Co$_2$GeSi (No. 123), under an applied pressure of 8 GPa | DFT (PBE) | D(E) averaged from about 0.2 eV below to about 0.2 eV above E$_F$: 0.514 states/eV per atom | spin polarization around the Fermi energy: -10.51 % | highest spin magnetic moment among all atomic sites: 0.480 Bohr magnetons
HfTi3N4 (Cmmm) | DFT (PBEsol) | D(E) averaged from about 0.2 eV below to about 0.2 eV above E$_F$: 0.400 states/eV per atom
PbVSSe$_3$ (No. 156) | PBE+D3(BJ) | D(E) averaged from about 0.2 eV below to about 0.2 eV above E$_F$: 0.585 states/eV per atom | spin polarization around the Fermi energy: 57.89 % | highest spin magnetic moment among all atomic sites: 1.324 Bohr magnetons
NbSbBr (No. 156) | r2SCAN+rVV10 | D(E) averaged from about 0.2 eV below to about 0.2 eV above E$_F$: 0.604 states/eV per atom | mean carrier speed at the Fermi energy: 3.972 10⁵ m/s
Hf$_4$NbC$_5$ (hafnium niobium carbide) (No. 166) | DFT (PBE) | D(E) averaged from about 0.2 eV below to about 0.2 eV above E$_F$: 0.231 states/eV per atom
SnSi$_3$CGe$_3$ (No. 8), biaxially strained by -1.5% in the (010) plane | DFT (LDA) | D(E) averaged from about 0.2 eV below to about 0.2 eV above E$_F$: 0.176 states/eV per atom
AuF (gold fluoride) (No. 225) | optB88-vdW | D(E) averaged from about 0.2 eV below to about 0.2 eV above E$_F$: 0.879 states/eV per atom | mean carrier speed at the Fermi energy: 2.425 10⁵ m/s
Zn$_3$P$_2$ (zinc phosphide) (No. 224), under an applied pressure of 4 GPa | DFT (LDA) | D(E) averaged from about 0.2 eV below to about 0.2 eV above E$_F$: 0.137 states/eV per atom
Nb$_2$CAs MAX phase, biaxially strained by -0.75% in the (0001) plane | LDA (VWN) | D(E) averaged from about 0.2 eV below to about 0.2 eV above E$_F$: 0.370 states/eV per atom
intermetallic ZnIn$_5$ (No. 155), biaxially strained by +0.5% in the (0001) plane | DFT (PBEsol) | D(E) averaged from about 0.2 eV below to about 0.2 eV above E$_F$: 0.453 states/eV per atom | mean in-plane stress σ$_∥$ (positive = tensile): 0.377 GPa
K$_2$PdBr$_4$ (potassium palladium bromide) (No. 139) | DFT (PBEsol) (remark: doubtful) | D(E) averaged from about 0.2 eV below to about 0.2 eV above E$_F$: 0.190 states/eV per atom
intermetallic CuBi (No. 166) | DFT (LDA) | D(E) averaged from about 0.2 eV below to about 0.2 eV above E$_F$: 0.441 states/eV per atom | mean carrier speed at the Fermi energy: 12.31 10⁵ m/s
intermetallic Ag$_2$Cu$_3$ (No. 166) | AM05 | D(E) averaged from about 0.2 eV below to about 0.2 eV above E$_F$: 0.286 states/eV per atom
Mg$_3$GaC (magnesium gallium carbide) (No. 221) | DFT (PBE) | D(E) averaged from about 0.2 eV below to about 0.2 eV above E$_F$: 0.338 states/eV per atom | Hill-averaged shear modulus G$_H$: 43.63 GPa | isotropic Young's modulus in the Voigt–Reuss–Hill (VRH) scheme: 106.3 GPa | C$_{11}$: 125.4 GPa | C$_{12}$: 31.68 GPa | C$_{44}$: 41.60 GPa
LaNi$_2$P$_2$ (lanthanum nickel phosphide) (No. 139), uniaxial strain ∥ [110]: -1% | DFT (PBE) | D(E) averaged from about 0.2 eV below to about 0.2 eV above E$_F$: 0.391 states/eV per atom | strain energy: 0.815 meV atom⁻¹ | uniaxial stress (+ tensile, − compressive): -1.685 GPa
Co$_3$NiSi$_4$ (cobalt nickel silicide) (No. 146), biaxially strained by +1% in the (11$\bar{2}$0) plane | DFT (LDA) | D(E) averaged from about 0.2 eV below to about 0.2 eV above E$_F$: 0.390 states/eV per atom | strain energy: 2.809 meV atom⁻¹ | mean in-plane stress σ$_∥$ (positive = tensile): 4.215 GPa
LiVNBr (P-6m2) | DFT (PBEsol) | D(E) averaged from about 0.2 eV below to about 0.2 eV above E$_F$: 0.457 states/eV per atom | spin polarization around the Fermi energy: -9.54 % | highest spin magnetic moment among all atomic sites: 0.745 Bohr magnetons
GeSb$_2$S$_4$ (No. 166) | DFT (LDA) | D(E) averaged from about 0.2 eV below to about 0.2 eV above E$_F$: 0.412 states/eV per atom
NbReS$_4$ (niobium rhenium sulfide) (No. 187) | DFT (PBE) | D(E) averaged from about 0.2 eV below to about 0.2 eV above E$_F$: 0.761 states/eV per atom
intermetallic PdIn$_3$ (No. 194) | DFT (PBEsol) (remark: doubtful) | D(E) averaged from about 0.2 eV below to about 0.2 eV above E$_F$: 0.456 states/eV per atom
TaMoSe$_4$ (tantalum molybdenum selenide), 2D slab, uniaxially strained in-plane by -1%, normal to a shortest lattice vector | DFT (LDA) | D(E) averaged from about 0.2 eV below to about 0.2 eV above E$_F$: 0.619 states/eV per atom | strain energy: 1.002 meV atom⁻¹ | in-plane uniaxial stress (+ tensile, − compressive): -0.961 N/m
YCu (Pm-3m) | DFT (PBEsol) (remark: doubtful) | D(E) averaged from about 0.2 eV below to about 0.2 eV above E$_F$: 0.564 states/eV per atom | mean carrier speed at the Fermi energy: 6.009 10⁵ m/s
half-Heusler MnIrSb | WC | D(E) averaged from about 0.2 eV below to about 0.2 eV above E$_F$: 0.420 states/eV per atom | mean carrier speed at the Fermi energy: 4.338 10⁵ m/s | spin polarization around the Fermi energy: 73.18 % | highest spin magnetic moment among all atomic sites: 3.137 Bohr magnetons
BaYAs (barium yttrium arsenide) (No. 139), (110) plane strained biaxially by +2%, remaining dimensions unchanged | DFT (PBEsol) | D(E) averaged from about 0.2 eV below to about 0.2 eV above E$_F$: 1.073 states/eV per atom
B1 InSb, uniaxial strain ∥ [111]: +1% | DFT (PBE) (remark: doubtful: the k-mesh, or the interpolation on it, may be too coarse) | D(E) averaged from about 0.2 eV below to about 0.2 eV above E$_F$: 0.615 states/eV per atom | mean carrier speed at the Fermi energy: 9.968 10⁵ m/s
Mo$_2$NbN$_3$ (molybdenum niobium nitride) (No. 174), uniaxially strained by +1.5% along [0001], zero transverse strain | DFT (r2SCAN) | D(E) averaged from about 0.2 eV below to about 0.2 eV above E$_F$: 0.771 states/eV per atom | strain energy: 3.954 meV atom⁻¹ | uniaxial stress (+ tensile, − compressive): 7.879 GPa
hcp Cd (P63/mmc), at 6 GPa | DFT (PBEsol) | D(E) averaged from about 0.2 eV below to about 0.2 eV above E$_F$: 0.196 states/eV per atom | mean carrier speed at the Fermi energy: 14.32 10⁵ m/s
intermetallic Ag$_2$AuSn (No. 225) | DFT (PBEsol) | D(E) averaged from about 0.2 eV below to about 0.2 eV above E$_F$: 0.279 states/eV per atom | mean carrier speed at the Fermi energy: 10.99 10⁵ m/s
intermetallic Fe$_6$PtGa (No. 123) | PBE+rVV10L | D(E) averaged from about 0.2 eV below to about 0.2 eV above E$_F$: 0.868 states/eV per atom | spin polarization around the Fermi energy: -44.98 % | highest spin magnetic moment among all atomic sites: 2.580 Bohr magnetons
CdSbTe$_3$ (No. 12) | PBE+D3(BJ) (remark: doubtful) | D(E) averaged from about 0.2 eV below to about 0.2 eV above E$_F$: 0.200 states/eV per atom
PbSnBi2 (P3m1), -0.75% biaxial strain in the (0001) plane | DFT (PBE) | D(E) averaged from about 0.2 eV below to about 0.2 eV above E$_F$: 0.300 states/eV per atom | strain energy: 0.380 meV atom⁻¹ | mean in-plane stress σ$_∥$ (positive = tensile): -0.199 GPa
cubic Laves phase Ir$_2$Sr | DFT (PBEsol) | D(E) averaged from about 0.2 eV below to about 0.2 eV above E$_F$: 1.077 states/eV per atom